DFT results

* tetragonal AgO (silver oxide) (P4_2/mmc), r2SCAN lattice parameters and atomic positions: LAK mean Fermi velocity 4.01 ×10⁵ m/s